[r2SCAN+rVV10] Y5Te4Se4 (space group #12): density = 5.09 g/cm³, cohesive energy of the solid = 5.05 eV atom⁻¹, N(EF) = 0.337 per eV per atom
[DFT (r2SCAN)] Sr3BiCuTi3O12 (space group R3c): density = 6.03 g/cm³, energy relative to competing phases = 46 meV atom⁻¹, cohesive energy of the solid = 5.78 eV atom⁻¹
[DFT (r2SCAN)] NaCdInI2Br2 (space group Pnma): density = 4.65 g/cm³, energy relative to competing phases = 27 meV atom⁻¹, cohesive energy of the solid = 2.42 eV atom⁻¹
[DFT (r2SCAN)] NaHf2Ta5Bi (space group #129): density = 12.80 g/cm³, energy relative to competing phases = 133 meV atom⁻¹, cohesive energy of the solid = 6.20 eV atom⁻¹, N(EF) = 1.10 per eV per atom
[DFT (r2SCAN)] Ag3Hg2In (space group #164): density = 11.55 g/cm³, energy relative to competing phases = 54 meV atom⁻¹, cohesive energy of the solid = 1.97 eV atom⁻¹, N(EF) = 0.26 per eV per atom
[DFT (r2SCAN)] CoSc5S4 (space group #87): density = 3.77 g/cm³, energy relative to competing phases = 84 meV atom⁻¹, cohesive energy of the solid = 5.34 eV atom⁻¹, N(EF) = 0.12 per eV per atom
[r2SCAN+rVV10] CsCa4Hg2TlC16 (space group P-3m1): density = 4.67 g/cm³, energy relative to competing phases = 48 meV atom⁻¹, cohesive energy of the solid = 5.86 eV atom⁻¹, N(EF) = 0.24 per eV per atom
[r2SCAN+rVV10] Th2C (space group #166): density = 10.71 g/cm³, cohesive energy of the solid = 7.07 eV atom⁻¹, N(EF) = 0.752 per eV per atom
[r2SCAN+D4] Sb4Te (space group P-3m1): density = 6.48 g/cm³, energy relative to competing phases = 5 meV atom⁻¹, N(EF) = 0.05 per eV per atom
[DFT (r2SCAN)] GaTaO4 (gallium tantalate) (space group #109): density = 8.03 g/cm³, energy relative to competing phases = 40 meV atom⁻¹, cohesive energy of the solid = 6.34 eV atom⁻¹
[r2SCAN+rVV10] NaTa6Ni30Cu6Te6 (space group #65): density = 9.30 g/cm³, cohesive energy of the solid = 5.10 eV atom⁻¹, N(EF) = 0.287 per eV per atom
[rev-vdW-DF2] PdGaF7 (space group #2): density = 4.61 g/cm³, energy relative to competing phases = 60 meV atom⁻¹
[DFT (r2SCAN)] Ca12Mg5AuIr6O36 (space group P-1): density = 6.06 g/cm³, energy relative to competing phases = 30 meV atom⁻¹, cohesive energy of the solid = 5.22 eV atom⁻¹
[r2SCAN+U+rVV10] BaNi3Co2O10 (space group C2/m): density = 4.72 g/cm³, energy relative to competing phases = 49 meV atom⁻¹
[r2SCAN0] IrSbSi22O48 (space group #12): density = 4.96 g/cm³, energy relative to competing phases = 166 meV atom⁻¹
[DFT (r2SCAN)] Li3Mg24Zn8Al3HfO40 (space group #143): density = 4.52 g/cm³, cohesive energy of the solid = 5.00 eV atom⁻¹
[DFT (r2SCAN)] KZnGaP2 (space group I-4m2): density = 3.56 g/cm³, energy relative to competing phases = 85 meV atom⁻¹, cohesive energy of the solid = 2.87 eV atom⁻¹
[DFT (r2SCAN)] Zr15WO9N16 (space group #146): density = 6.12 g/cm³, cohesive energy of the solid = 7.06 eV atom⁻¹
[hybrid DFT (HSE06)] Ir2SiO6 (space group #65): density = 9.70 g/cm³, energy relative to competing phases = 191 meV atom⁻¹
[r2SCAN+U] Fe11Ti(PO4)8 (space group P1): density = 3.87 g/cm³, energy relative to competing phases = 24 meV atom⁻¹
[r2SCAN+rVV10] TlNb2S4 (space group #166): density = 5.89 g/cm³, energy relative to competing phases = 69 meV atom⁻¹, cohesive energy of the solid = 5.14 eV atom⁻¹, N(EF) = 0.62 per eV per atom
[DFT (r2SCAN)] Cd2ZnPSCl (space group #9): density = 4.30 g/cm³, energy relative to competing phases = 55 meV atom⁻¹, cohesive energy of the solid = 2.57 eV atom⁻¹
[DFT (r2SCAN)] SrPbW2O8 (space group #82): density = 7.36 g/cm³, energy relative to competing phases = 0 meV atom⁻¹, cohesive energy of the solid = 6.09 eV atom⁻¹
[r2SCAN+U] ErY16Ni15O55F (space group #160): density = 5.82 g/cm³, energy relative to competing phases = 96 meV atom⁻¹